| crystal | symmetry | system | functional | remark | result |
|---|---|---|---|---|---|
| TaNbWMo | Cmm2 | Mn substituting for Ta, 1 in 9 | DFT-r2SCAN | - | lattice parameter along the a axis 3.211 Å; b 4.558 Å; unit-cell parameter c 9.042 Å; average nearest-neighbor distance at the 8-coordinate dopant site 2.719 Å; ΔV_atom/V_atom -1.053 % |
| ordered SnS0.5Se0.5 | R3m | - | r2SCAN+rVV10 | - | lattice parameter along the a axis 3.948 Å; unit-cell parameter c 24.78 Å |
| Mg2BaGe2 | I4/mmm | Sn_Mg defect, 1 in 10 | DFT-r2SCAN | - | lattice parameter along the a axis 4.635 Å; unit-cell parameter c 11.64 Å; average nearest-neighbor distance at the 4-coordinate dopant site 2.839 Å; ΔV_atom/V_atom 1.171 % |
| Zn2Ni6N | Fm-3m | - | DFT-r2SCAN | - | lattice parameter along the a axis 7.231 Å; ρ_calc 8.730 g/cc; average distance from each atom to its closest neighbor 2.007 Å; minimum interatomic distance 1.850 Å |
| Ga4Cu3ZnEu2 | Cm | - | DFT-PBEsol | doubtful: the k-mesh, or the interpolation on it, may be too coarse | lattice parameter along the a axis 8.394 Å; b 8.391 Å; unit-cell parameter c 10.86 Å; angle β between the conventional lattice vectors a and c 112.6 deg |
| Y6As5S | C2/m | La_Y defect (site 2 of 2), 1 in 18 | DFT-PBEsol | - | lattice parameter along the a axis 7.019 Å; b 12.14 Å; unit-cell parameter c 7.018 Å; average nearest-neighbor distance at the 6-coordinate dopant site 2.928 Å; ΔV_atom/V_atom 1.140 % |
| ordered Si0.5Ge0.5O2 | Cmmm | - | DFT-PBEsol | - | lattice parameter along the a axis 6.062 Å; b 6.129 Å; unit-cell parameter c 2.785 Å; ρ_calc 5.286 g/cc; average distance from each atom to its closest neighbor 1.809 Å; minimum interatomic distance 1.799 Å |
| Sc5ZrN6 | C2/m | - | DFT-r2SCAN | - | lattice parameter along the a axis 5.523 Å; b 9.569 Å; unit-cell parameter c 5.523 Å |
| VIr3 | P63/mmc | - | DFT-r2SCAN | - | lattice parameter along the a axis 5.425 Å; unit-cell parameter c 4.324 Å; ρ_calc 18.91 g/cc; average distance from each atom to its closest neighbor 2.665 Å; minimum interatomic distance 2.665 Å |
| Ir8V | I4/mmm | - | DFT-r2SCAN | - | lattice parameter along the a axis 8.127 Å; unit-cell parameter c 3.826 Å; ρ_calc 20.88 g/cc; average distance from each atom to its closest neighbor 2.663 Å; minimum interatomic distance 2.639 Å |
| In7As4Sb3 | R3 | S_As defect (site 2 of 2), 1 in 8 | DFT-r2SCAN | - | lattice parameter along the a axis 11.82 Å; unit-cell parameter c 10.90 Å; average nearest-neighbor distance at the 4-coordinate dopant site 2.685 Å; ΔV_atom/V_atom 0.537 % |
| Cs2H2Hg3OI8 | P1 | Zn substituting for Hg (4-fold site), 1 in 6 | DFT-r2SCAN | - | lattice parameter along the a axis 7.522 Å; b 7.822 Å; unit-cell parameter c 11.65 Å; average nearest-neighbor distance at the 4-coordinate dopant site 2.632 Å; ΔV_atom/V_atom -1.081 % |
| Ga5Al2N7 | R3m | In substituting for Ga (site 1 of 5), 20% In | DFT-HSE06 | - | lattice parameter along the a axis 3.198 Å; unit-cell parameter c 55.19 Å; average nearest-neighbor distance at the 4-coordinate dopant site 2.088 Å; ΔV_atom/V_atom 4.935 % |
| VBiMnO5 | P1 | Ti_V defect, 1 in 4 | DFT-HSE06 | - | lattice parameter along the a axis 5.327 Å; b 7.051 Å; unit-cell parameter c 7.055 Å; average nearest-neighbor distance at the 4-coordinate dopant site 1.810 Å; ΔV_atom/V_atom -0.035 % |
| Ga2Mo3TiC2 | P3m1 | - | DFT-r2SCAN | - | lattice parameter along the a axis 3.052 Å; unit-cell parameter c 13.12 Å |
| ZnAg2SiTe4 | I-42m | Sb_Si defect, 1 in 5 | DFT-r2SCAN | - | lattice parameter along the a axis 6.129 Å; unit-cell parameter c 13.01 Å; average nearest-neighbor distance at the 4-coordinate dopant site 2.884 Å; ΔV_atom/V_atom 1.947 % |
| ZrTiCSe | P-6m2 | - | DFT-r2SCAN | - | lattice parameter along the a axis 3.381 Å; unit-cell parameter c 12.10 Å |
| Al2Cu3Ni3 | P3m1 | Pd_Ni defect (next to 12 Ni), 8.33% Pd | DFT-PBEsol | - | lattice parameter along the a axis 2.615 Å; unit-cell parameter c 16.11 Å; average nearest-neighbor distance at the 12-coordinate dopant site 2.567 Å; ΔV_atom/V_atom 1.181 % |
| AlInScY | P4mm | - | DFT-r2SCAN | - | lattice parameter along the a axis 3.558 Å; unit-cell parameter c 7.202 Å |
| MgRuAs | P4/nmm | Fe substituting for Ru, 1 in 8 | DFT-r2SCAN | - | lattice parameter along the a axis 4.121 Å; unit-cell parameter c 5.922 Å; average nearest-neighbor distance at the 12-coordinate dopant site 2.687 Å; ΔV_atom/V_atom -1.265 % |
| calcium titanate-type Al2MgO4 | - | Co_Mg defect, 1 in 6 | DFT-HSE06 | - | lattice parameter along the a axis 2.771 Å; b 9.166 Å; unit-cell parameter c 9.375 Å; average nearest-neighbor distance at the 6-coordinate dopant site 2.140 Å; ΔV_atom/V_atom 0.206 % |
| Ta4CaO11 | P6_322 | Nb_Ta defect (site 2 of 2), 1 in 8 | DFT-HSE06 | - | lattice parameter along the a axis 6.224 Å; unit-cell parameter c 12.26 Å; average nearest-neighbor distance at the 6-coordinate dopant site 1.982 Å; ΔV_atom/V_atom -0.030 % |
| Zr5TiN6 | P-3m1 | - | DFT-r2SCAN | - | lattice parameter along the a axis 3.208 Å; unit-cell parameter c 15.67 Å |
| MgSiO3 | Imm2 | - | DFT-r2SCAN | - | lattice parameter along the a axis 2.795 Å; b 10.55 Å; unit-cell parameter c 5.821 Å |